HSE06 run on KNCO [R3m] finished: volume = 20.4 Å³ per atom